Simulation summary

At the BEEF-vdW level, Cu4Ru2NiAl9 (space group P4mm) shows a DOS within ~0.4 eV of EF of 0.295 states/eV per atom.
At the HSE06 hybrid DFT level, Al13C2 (space group R-3m) shows a DOS within ~0.4 eV of EF of 0.290 states/eV per atom, a Voigt–Reuss–Hill shear modulus of 23.98 GPa, a Young's modulus (Voigt–Reuss–Hill average) of 64.75 GPa, a C11 of 97.36 GPa, a C12 of 53.71 GPa and a C13 of 54.12 GPa.
At the r2SCAN meta-GGA level, Sr3CaAu6Ag2 (space group F222) shows a DOS within ~0.4 eV of EF of 0.337 states/eV per atom.
According to r2SCAN meta-GGA, CdCu2O3 (space group Pmmn) (on the lattice of SrCu2O3) has a DOS within ~0.4 eV of EF of 0.344 states/eV per atom.
According to r2SCAN meta-GGA, SnSi6C3Ge4 (space group R3m) has a DOS within ~0.4 eV of EF of 0.083 states/eV per atom.
According to HSE06 hybrid DFT, W4Nb3ReSn4 (space group Amm2, #38) has a DOS within ~0.4 eV of EF of 0.418 states/eV per atom.
According to HSE06 hybrid DFT, Mn2IrO4 (space group Imma, #74) (ordered, space group Imma, 62% unlike pairs) (remark: not the ground state) has a DOS within ~0.4 eV of EF of 0.163 states/eV per atom, a spin polarisation in the vicinity of the Fermi level of 45.88 % and a largest local spin magnetic moment μ_spin of 4.368 μB.
At the DFT (PBEsol) level, CaCoIn (space group Pnma, #62) (under an applied pressure of 1 GPa) shows a DOS within ~0.4 eV of EF of 0.979 states/eV per atom.
At the vdW-DF2 level, CaFeNiSi2 (space group F222, #22) shows a DOS within ~0.4 eV of EF of 0.565 states/eV per atom.
At the vdW-DF-cx level, PbSi5 (space group Fmm2) shows a DOS within ~0.4 eV of EF of 0.124 states/eV per atom.
At the DFT (PBEsol) level, TaNb2Ni2Al7 (space group Cm, #8) (under an applied pressure of 4 GPa) shows a DOS within ~0.4 eV of EF of 0.594 states/eV per atom.
At the BEEF-vdW level, Ir5NiSi6 (space group C2/m, #12) shows a DOS within ~0.4 eV of EF of 0.238 states/eV per atom.
At the MS-PBEl level, Ba3Cr2O8 (space group R-3m, #166) ((10-10) in-plane biaxial strain of +0.75%) (remark: doubtful: the cell's symmetry or starting geometry may have kept it from a lower structure) shows a DOS within ~0.4 eV of EF of 0.398 states/eV per atom, a spin polarisation in the vicinity of the Fermi level of 100 % and a largest local spin magnetic moment μ_spin of 0.943 μB.
At the r2SCAN meta-GGA level, Ag2HgSnTe4 (space group Pmm2, #25) shows a DOS within ~0.4 eV of EF of 0.189 states/eV per atom and a total energy with respect to the I-42m-ordered phase of 26.61 meV atom⁻¹.
At the HSE06+D3(BJ) level, Ti2Pt3S3Se7 (space group P3m1, #156) (+3.6% shear deformation between [11-20] and [1-100]) shows a DOS within ~0.4 eV of EF of 0.106 states/eV per atom.
At the DFT (PBEsol) level, SnC9Si2 (space group P-4m2, #115) (+1.2% uniaxial strain parallel to [110]) shows a DOS within ~0.4 eV of EF of 0.082 states/eV per atom, an energy difference ΔE with respect to the unstrained lattice of 1.256 meV atom⁻¹ and a σ (uniaxial, tension positive) of 4.231 GPa.
According to DFT (PBEsol), MoCoGe (space group Pnma, #62) has a DOS within ~0.4 eV of EF of 0.918 states/eV per atom.
At the r2SCAN meta-GGA level, HfMn3Ga8 (space group P3m1, #156) (under an applied pressure of 3 GPa) shows a DOS within ~0.4 eV of EF of 0.385 states/eV per atom, a spin polarisation in the vicinity of the Fermi level of -8.60 % and a largest local spin magnetic moment μ_spin of 3.900 μB.
At the SCAN+rVV10 level, CaAgZnSi2 (space group F222, #22) (F222 site ordering) shows a DOS within ~0.4 eV of EF of 0.197 states/eV per atom.
At the r2SCAN meta-GGA level, Mn2Co3Ge (space group P63/mmc, #194) shows a DOS within ~0.4 eV of EF of 0.717 states/eV per atom, a spin polarisation in the vicinity of the Fermi level of -51.72 % and a largest local spin magnetic moment μ_spin of 3.704 μB.
According to r2SCAN meta-GGA, Fe6In2SnSb (space group P-6m2, #187) (spins antiparallel between neighbouring (11-20) planes) has a DOS within ~0.4 eV of EF of 0.767 states/eV per atom, a largest local spin magnetic moment μ_spin of 2.936 μB and a ΔE relative to the FM-initialized calculation of 84.46 meV per Fe atom.
According to DFT (PBEsol), La3Rh4Sn4 (space group Immm, #71) has a DOS within ~0.4 eV of EF of 0.656 states/eV per atom.
According to DFT (PBEsol), Ta3AgAu (space group Fmm2) (I4mm order) has a DOS within ~0.4 eV of EF of 0.584 states/eV per atom.
At the MN15-L level, W3Se4 (space group P63/m, #176) (remark: doubtful: the average over energy may be far from the value at the Fermi level itself, and can even change the other way) shows a DOS within ~0.4 eV of EF of 0.520 states/eV per atom.
At the MS-PBEl level, Pd4CuNiIn6 (space group I4/mmm, #139) shows a DOS within ~0.4 eV of EF of 0.296 states/eV per atom.
According to r2SCAN+SOC, ZrV2WN2 (space group P21/m) has a DOS within ~0.4 eV of EF of 0.464 states/eV per atom.
According to r2SCAN-L, MoWN2 (space group P-6m2, #187) has a DOS within ~0.4 eV of EF of 0.581 states/eV per atom.
According to r2SCAN+rVV10, NbWSe5 (space group P21/m, #11) ((100) in-plane biaxial strain of +1.6%) has a DOS within ~0.4 eV of EF of 0.183 states/eV per atom, an energy difference ΔE with respect to the unstrained lattice of 4.827 meV atom⁻¹ and a half-trace of the in-plane stress tensor (compression negative) of 2.234 GPa.
According to optPBE-vdW, PbAg2IrF8 (space group P2/m, #10) has a DOS within ~0.4 eV of EF of 0.490 states/eV per atom, a spin polarisation in the vicinity of the Fermi level of -28.15 % and a largest local spin magnetic moment μ_spin of 0.540 μB.
At the DFT-LDA level, W5Te8 (space group C2/m, #12) shows a DOS within ~0.4 eV of EF of 0.599 states/eV per atom.
At the DFT (PBEsol) level, Pd3NiSn2Sb6 (space group R-3) (+1.5% biaxial strain in the (10-10) plane) shows a DOS within ~0.4 eV of EF of 0.436 states/eV per atom, an energy difference ΔE with respect to the unstrained lattice of 2.700 meV atom⁻¹ and a half-trace of the in-plane stress tensor (compression negative) of 1.350 GPa.
At the r2SCAN meta-GGA level, CdHg7Te8 (space group C2/m, #12) (under an applied pressure of 2 GPa) shows a DOS within ~0.4 eV of EF of 0.449 states/eV per atom.